First-principles data

Formula  Space group  System  experiment  Theory  Remark  Result
In6As5Sb  Pm  -  -  DFT-PBE  -  arithmetic mean of the Voigt and Reuss shear moduli 23.59 GPa; Young's modulus E in the Hill approximation 60.44 GPa; Voigt-Reuss-Hill Poisson ratio ν_VRH 0.281; empirical Vickers hardness estimate 3.563 GPa; longitudinal sound velocity vl (polycrystalline) 3.807 km/s; polycrystalline transverse sound velocity 2.102 km/s
AlBN2  R3m  -0.5% uniaxial strain along [0001]  -  HSE06@PBE  -  theoretical minimum direct band gap 5.392 eV
monoclinic Nb6C5  C2/m, no. 12  (010)-plane biaxial strain: +4.5%  -  DFT-PBEsol  -  longest Nb–X distance (X = first-shell neighbor) 2.381 Å; out-of-plane strain ε⊥ for the (010) orientation -2.446 %
WMoS3Se  P3m1, no. 156  -3% strain applied along the [0001] axis  -  PET-OMat-S+D3(BJ) (machine-learned potential)  -  mean atomic volume 17.6 A^3/atom
ReSSe  R3m  on the lattice of WSSe  -  DFT-PBE  -  electronic DOS in a window of about ±0.2 eV centered on the Fermi energy 0.885 states/eV per atom; average band velocity magnitude at EF 2.735 10⁵ m/s
Na2La2Si3O10  I4/mmm, no. 139  (001)-plane biaxial strain: -0.8%  -  DFT-r2SCAN  -  CBM effective mass 1.18 m_e
HfSnO4  Cmmm, no. 65  -1.2% strain applied along the [001] axis  -  PET-MAD-S 1.6+D3(BJ) (machine-learned potential)  without LO-TO splitting  maximum zone-center phonon frequency (no LO-TO splitting) 789 cm-1
Li6SbBi  R-3m  +0.5% biaxial strain in the (0001) plane  -  PET-OMAD-S+D3(BJ) (machine-learned potential)  -  energy difference ΔE with respect to the unstrained lattice 0.280 meV per atom; mean biaxial stress (tension positive) 0.513 GPa
cubic barium zirconate  Pm-3m, no. 221  pressure: 6 GPa  BaZrO3 (cubic perovskite, Pm-3m) at ambient pressure: band gap = 5.33 eV  DFT-PBE  -  theoretical VBM–CBM gap 3.25 eV
ZrTaNbVC4  R3m, no. 160  (0001)-plane biaxial strain: +3%  -  DFT-PBEsol  -  theoretical VBM–CBM gap 0.00 eV
InGa4P2Bi3  R3m, no. 160  -  -  DFT-PBE  -  electronic DOS in a window of about ±0.2 eV centered on the Fermi energy 0.109 states/eV per atom
In2TaNbP4I4  -  isolated sheet  -  HSE06@PBE  doubtful  E_vac − E_CBM 5.07 eV
Ti2Mo2CN  I-4m2, no. 119  -  -  DFT-PBEsol  -  formation energy -0.69 eV/atom
Ge2V2Te5  P-3m1  -  -  rVV10  -  unit-cell parameter a 4.124 Å; length of lattice vector c 16.61 Å; density 6.008 g/cm^3; mean nearest-neighbour (NN) spacing 2.867 Å
SrCo2Cr2O8  R-3, no. 148  -  -  PBE+U  -  formation energy -1.87 eV/atom
Mn2OS  P-6m2, no. 187  pressure: 10 GPa  -  AM05  doubtful  average band velocity magnitude at EF 2.782 10⁵ m/s